At the rVV10 level, HgSnS2 [P4/mmm] shows a bulk modulus of 60 GPa.
At the LDA level, MgCdPbSiPAs3 [P1] (remark: doubtful: it includes the strain energy of another functional's geometry) shows a formation enthalpy of -0.12 eV/atom.
At the r2SCAN+D3(BJ) level, beta-Al2TiO5 [Cmcm] shows a static εr of 13.8.
At the PET-OMAD-S (machine-learned potential) level, Ba2SrB2O6 [R-3m] shows a min. optical phonon freq. at Γ (imag. as negative) of 76.33 cm⁻¹, an average lattice thermal conductivity at room temperature of 0.832 W/m·K, a phonon thermal conductivity perpendicular to the c-axis at room temperature of 0.900 W/m·K, a c-axis κ_lat at room temperature of 0.696 W/m·K and an average lattice thermal conductivity of the isotopically pure crystal at room temperature of 0.832 W/m·K.
According to PBEsol, Li5CuO4 [C2/m] (under biaxial strain of -0.5% in the (100) plane) has a min. optical phonon freq. at Γ (imag. as negative) of 244.2 cm⁻¹.
According to r2SCAN, Nb2TiMo2 [I4/mmm] has a basal-plane resistivity due to electron-phonon scattering at room temperature of 29.55 uOhm cm, an e-ph resistivity at room temperature (I ∥ c) of 62.31 uOhm cm, a dimensionless electron–phonon coupling λel-ph of 1.290 and a 300 K electron mean free path of 2.215 nm.
According to WC, β-HgS [F-43m] (biaxially strained by +3% in the (001) plane, cell otherwise fixed) has a ΔE vs. the undeformed cell of 20.72 meV atom⁻¹ and a ⟨σ∥⟩ (tension positive) of 4.087 GPa.
At the r2SCAN level, Al4Sb3As [R-3m] shows a theoretical density of 5.144 g/cm^3, a mean nearest-neighbour distance of 2.768 Å, a lattice constant a of 3.905 Å, a c-axis lattice parameter of 40.20 Å and a mean bond length between the Sb site and its 6 nearest neighbours of 2.858 Å.
At the r2SCAN level, Sn3AsO4F3 [R3] (keeping the Sn3PO4F3 lattice) shows a mean nearest-neighbour distance of 1.900 Å.
According to PBEsol, CsRbH2I4 [I422] (remark: without LO-TO splitting) has a highest phonon wavenumber at q = 0 (without LO–TO splitting) of 902 cm⁻¹.
At the HSE06 level, Be4Zn2S3Se3 [P3m1] shows a cell volume per atom of 17.6 Å³ per atom.
At the PBEsol level, CsSrBi [P4/nmm] shows a cell volume per atom of 48.3 Å³ per atom.
At the PBEsol level, TiNiGe [Pnma] (under biaxial strain of -1.5% in the (001) plane) (remark: without LO-TO splitting) shows a highest phonon wavenumber at q = 0 (without LO–TO splitting) of 330 cm⁻¹.
At the r2SCAN level, Ta3N2 [R-3c] shows a formation enthalpy of -1.06 eV/atom.
At the r2SCANh level, Al3NP2 [P-4m2] (uniaxial strain ∥ [001]: -1.5%) shows a calculated band-gap energy of 1.37 eV.
At the PBEsol level, Mg2Cd2Zn2SO5 [C2] shows a bulk modulus of 107 GPa.
At the PET-OMat-S (machine-learned potential) level, CsK2H6N3 [Cm] shows a formation enthalpy of -0.38 eV/atom.
At the PET-MAD-S 1.6 (machine-learned potential) level, Hf2ZrN2 [R-3m] shows an elastic stiffness coefficient c44 of 109.7 GPa, a νH of 0.249, a polycrystalline longitudinal sound velocity of 5.388 km/s, a vt (polycrystal) of 3.114 km/s and an elastic Debye temperature θD of 426.2 K.
At the PET-OMat-S+D3(BJ) (machine-learned potential) level, MgCd3HgTe5 [R3m] shows a cell volume per atom of 34.5 Å³ per atom.
At the r2SCAN level, Be2RuH6 [Fm-3m] shows a min. optical phonon freq. at Γ (imag. as negative) of -752.4 cm⁻¹, an average high-frequency dielectric constant of 6.889, a n_avg (long-wavelength limit, mean over directions) of 2.625 and an optical anisotropy Δn (ne − no) of 0.000.
At the revTPSS level, ReB2 [R-3m] shows an electronic DOS in a window of about ±0.2 eV centered on the Fermi energy of 0.285 states/eV per atom.
According to r2SCAN, RbLi2Sb [R-3m] has a cell volume per atom of 30.1 Å³ per atom.
According to optPBE-vdW, Ti6W3Ni2Pd [Immm] (remark: doubtful: it includes the strain energy of another functional's geometry) has an E_mix (ref. Ti2WNi and Ti2WPd, both Fm-3m) of 1.593 meV atom⁻¹.
According to PBEsol, Na2AgSn [F-43m] has a bulk modulus of 37 GPa.